Calculated properties

Q: What does RPBE + dilute-defect thermodynamics give for Al3Ni (Pnma, no. 62) (0.2 atomic percent excess nickel) (remark: the same calculation in r2SCAN missed its lab check on diffusion in compounds; a lower path may exist)?
A: The Ea = E_f + Em for diffusion along [010] mediated by Al antisite-vacancy pairs at 300 °C, effective value is 6.09 eV and the Ea = E_f + Em for diffusion along [010] mediated by Ni antisite-vacancy pairs at 300 °C, effective value is 1.93 eV.

Task: estimate the r2SCAN + dilute-defect thermodynamics result for Os2Al3 (I4/mmm) (0.2 at.% excess Al) (remark: this method missed its lab check on diffusion in compounds; a lower path may exist; uses lower magnetic states in which it wasn't relaxed).
Answer: Arrhenius activation energy of Dc for the Al antisite-vacancy pair at 300 °C, including defect formation and migration 3.73 eV, Arrhenius activation energy of Dc for the Os antisite-vacancy pair at 300 °C, including defect formation and migration 8.39 eV, total effective activation energy along c for diffusion by vacancy pairs (divacancies) at 300 °C, formation plus migration 6.93 eV, effective activation energy of Al interstitial diffusion along the c axis at 300 °C (formation + migration) 6.80 eV and effective activation energy of Os interstitial diffusion along the c axis at 300 °C (formation + migration) 8.49 eV

Q: What does PBEsol + dilute-defect thermodynamics give for Ni2Al3 (P-3m1, no. 164) (0.2 atomic percent excess nickel) (remark: the same calculation in r2SCAN missed its lab check on diffusion in compounds; a lower path may exist)?
A: The Arrhenius activation energy of Dc for the Al antisite-vacancy pair at 300 °C, including defect formation and migration is 5.08 eV, the Arrhenius activation energy of Dc for the Ni antisite-vacancy pair at 300 °C, including defect formation and migration is 5.40 eV, the total effective activation energy along c for diffusion by vacancy pairs (divacancies) at 300 °C, formation plus migration is 4.72 eV and the effective activation energy of Ni interstitial diffusion along the c axis at 300 °C (formation + migration) is 4.97 eV.

Task: estimate the RPBE + dilute-defect thermodynamics result for HfAl (Cmcm, no. 63) (0.2 atomic percent excess aluminum) (remark: the same calculation in r2SCAN missed its lab check on diffusion in compounds; a lower path may exist).
Answer: Arrhenius activation energy of Dc for the Al antisite-vacancy pair at 300 °C, including defect formation and migration 3.50 eV and total effective activation energy along c for diffusion by vacancy pairs (divacancies) at 300 °C, formation plus migration 4.98 eV

Q: What does RPBE + dilute-defect thermodynamics give for Al3Zr (zirconium trialuminide) (I4/mmm, no. 139) (tetragonal D0_23, Zr excess of 0.2 at.%) (remark: the same calculation in r2SCAN missed its lab check on diffusion in compounds; a lower path may exist)?
A: The Q_eff ⊥ c (300 °C, Al antisite-vacancy pair, formation + migration) is 8.80 eV and the in-plane (⟂ c) effective diffusion activation energy at 300 °C, divacancy mechanism, including formation and migration terms is 5.47 eV.

Task: estimate the RPBE + dilute-defect thermodynamics result for Al2Ti (Cmmm) (0.2 at.% excess Ti, with the a axis shorter than b) (remark: the same calculation in r2SCAN missed its lab check on diffusion in compounds; may not be converged with the cell's size).
Answer: Ea = E_f + Em for diffusion along [010] mediated by Al antisite-vacancy pairs at 300 °C, effective value 6.30 eV

Task: estimate the PBEsol + dilute-defect thermodynamics result for Al3V (vanadium trialuminide) (I4/mmm, no. 139) (D0_22 structure, 0.2 at.% excess Al) (remark: the same calculation in r2SCAN missed its lab check on diffusion in compounds; uses lower magnetic states in which it wasn't relaxed).
Answer: Arrhenius activation energy of Dc for the Al antisite-vacancy pair at 300 °C, including defect formation and migration 4.67 eV

Task: estimate the r2SCAN + dilute-defect thermodynamics result for Re2Al (I4/mmm, no. 139) (0.2 atomic percent excess aluminum) (remark: this method missed its lab check on diffusion in compounds; a lower path may exist).
Answer: Arrhenius activation energy of Dc for the Al antisite-vacancy pair at 300 °C, including defect formation and migration 5.65 eV, total effective activation energy along c for diffusion by vacancy pairs (divacancies) at 300 °C, formation plus migration 10.46 eV, effective activation energy of Al interstitial diffusion along the c axis at 300 °C (formation + migration) 7.87 eV and effective activation energy of Re interstitial diffusion along the c axis at 300 °C (formation + migration) 9.59 eV